formula, symmetry, theory, density of states N(E) averaged over approximately EF ± 0.2 eV [states/eV per atom], mean Fermi speed [10⁵ m/s]
LiSnS2, R-3m, DFT-PBEsol, 0.333, 5.303